DFT results

## orthorhombic ordered W₀.₂₅Mo₀.₇₅O₃ (space group Amm2), 2D sheet, 1 monolayer
DFT-HSE06 results
calculated smallest direct gap: 1.979 eV